- 4H-SiC, platinum at an interstitial site, 4H polytype, charge +1, spin 1/2, about C1 symmetry, nucleus: Si with 4 C at 1.85 to 1.93 Å and 1 Pt at 2.53 Å, 1.87 Å from the atom with the most spin: r2SCAN on HSE06 geometries (remark: the isotropic part lacks core polarization) isotropic hyperfine constant a(²⁹Si) 13.9 MHz, anisotropic part b of the silicon-29 hyperfine interaction (where A∥ = a + 2b) 0.89 MHz